- Cs3AgPb2Br9 (P-3m1): r²SCAN+rVV10 calculated band gap 0.00 eV
- Ca2ScUO6 (P21/c): HSE06 hybrid DFT calculated band gap 3.89 eV
- BaLaAuSe2S (Cmcm): HSE06 hybrid DFT calculated band gap 2.11 eV
- TiTa6C3S6 (C2/m): HSE06 hybrid DFT calculated band gap 0.00 eV
- CaAcPS (R3m): HSE06 hybrid DFT calculated band gap 1.58 eV
- Rb2PbSnBi2 (P3m1): HSE06 hybrid DFT calculated band gap 0.26 eV
- Y8AuGe3Te4 (R-3m): r²SCAN+rVV10 calculated band gap 0.00 eV
- SrMgAl2 (Cmcm): r2SCAN meta-GGA calculated band gap 0.00 eV
- CaBi2Ta2O9 (C2/m): r2SCAN meta-GGA calculated band gap 2.73 eV
- RhAu2Zn2 (Cmmm): r2SCAN meta-GGA calculated band gap 0.00 eV
- BaSr2Sn3O9 (C2): r2SCAN meta-GGA calculated band gap 2.26 eV
- Sr2GeAs2 (P21/c): HSE06 hybrid DFT calculated band gap 0.94 eV
- Cu2ZnSiSe4 (I-4): HSE06 hybrid DFT calculated band gap 1.93 eV [observed: Cu2ZnSiSe4 (wurtz-stannite, Pmn21): band gap = 2.2 eV (300 K, indirect)]
- BaMn2(PO4)2 (I41/acd): HSE06 hybrid DFT calculated band gap 5.42 eV
- C14H10BrNO2 (Cc): HSE06 hybrid DFT calculated band gap 3.86 eV
- Zn2CoPoO6 (C2/c): HSE06 hybrid DFT calculated band gap 0.63 eV
- PbGeTe2 (R-3m): HSE06 hybrid DFT calculated band gap 0.91 eV
- Ba2Mg9Al3 (C2/c): r2SCAN meta-GGA calculated band gap 0.00 eV
- K2Y2PaSe6 (C2/m): r²SCAN+rVV10 calculated band gap 0.78 eV
- VRh6Ir2 (C2/m): r2SCAN meta-GGA calculated band gap 0.00 eV
- InCr3Te3 (P63/m): HSE06 hybrid DFT calculated band gap 0.90 eV
- Cs4Ge3Br10 (I4/mmm): r²SCAN+rVV10 calculated band gap 0.92 eV
- Tl3Pu2Br8 (C2/m): r²SCAN+rVV10 calculated band gap 0.00 eV
- C10H7ClN4 (P-1): r²SCAN+rVV10 calculated band gap 2.86 eV
- Ag2ScSn3Se6 (C2/m): r2SCAN meta-GGA calculated band gap 0.00 eV
- Li3B7O12 (P-1): HSE06 hybrid DFT calculated band gap 7.46 eV
- K2Tc3S6 (C2/c): HSE06 hybrid DFT calculated band gap 1.77 eV
- NaIn2VF6 (R-3m): HSE06 hybrid DFT calculated band gap 3.28 eV
- C17H7BrMnNO4 (P-1): r²SCAN+rVV10 calculated band gap 2.48 eV
- ZrNiAuAl (P-3m1): r2SCAN meta-GGA calculated band gap 0.00 eV
- CsKAuSb (P21/m): HSE06 hybrid DFT calculated band gap 1.18 eV
- Sr2Cr2O5N (P4/mmm): HSE06 hybrid DFT calculated band gap 0.00 eV